Simulation summary

RPBE predicts that the Σ7 (321)[-111] symmetric tilt grain boundary in bcc Mo (remark: the same calculation in r2SCAN missed its lab check) has an excess energy of the grain boundary per unit area of 1.777 J/m^2.
HSE06+rVV10 on r²SCAN+rVV10 geometries gives Li adatom on free-standing 1L 1H-MoTe<sub>2</sub> with one V_Mo point defect (remark: not checked against measurements; a trap on the path costs more to leave; assumes that the spin changes freely; leaving the opening costs more) a barrier to cross the sheet from its landing position of 0.43 eV.
DD-r²SCAN predicts that Ga on Si's site next to interstitial C in diamond cubic Si (space group Fd-3m) (net spin 1 μB at charge 0 and 0 μB at charge -1, in a metastable form at charge -1) has a configuration-coordinate difference ΔQ between the q = 0 and q = -1 equilibrium geometries of 0.74 amu^½ Å and a maximum displacement of any atom between the q = 0 and q = -1 geometries of 0.04 Å.
r²SCAN+rVV10 gives a freestanding ZrO<sub>2</sub> membrane with (011) faces and 8 cation layers, derived from the centrosymmetric Pbcn polymorph (indexing cell 5.0 Å × 5.6 Å × 5.2 Å, H<sub>2</sub>O uptake of 2 per 38 Å² per side) (remark: not checked against measurements; the Pbcn crystal isn't quite a minimum; it may have no barrier to the lower form; sensitive to the arrangement of H; only metastable) an abs(E<sub>vac</sub>(top face) − E<sub>vac</sub>(bottom face)) of 0.00 eV.
CCSD(T)//ωB97X-D3(BJ) gives the gas-phase dissociative ionization e⁻ + InH3(NH3) → InH2(NH3) + H⁺ + 2 e⁻ (remark: not checked against measurements) a thermochemical threshold at 0 K of 16.78 eV.
HSE06 ΔSCF on r²SCAN geometries gives interstitial H in MgO (space group Fm-3m) (charge -1, atom: O with 6 Mg at 1.97 to 2.24 Å, 2.1 Å from the defect) (remark: such values missed their lab check) an O 1s core-level shift relative to the perfect crystal of -1.27 eV.
RPBE on rescaled rev-vdW-DF2 geometries predicts that B-substituted Cu(111) (one host atom replaced in the top layer) (remark: the same calculation in rev-vdW-DF2 missed its lab check on pure metals) has a formation energy of substitutional B at the Cu site relative to BH<sub>3</sub>(g) − 3/2 H<sub>2</sub>(g) and Cu(s) of 0.74 eV and an E<sub>seg</sub> (vs. equivalent site 4.1 Å deep, negative when this site is preferred) of -0.32 eV.
r²SCAN-D4//ωB97X-D3(BJ) predicts that the gas-phase dissociative electron attachment e⁻ + Al(EtCp)Me2 → AlMe2 + EtCp⁻ (remark: not checked against measurements) has a thermochemical threshold at 0 K of 1.59 eV.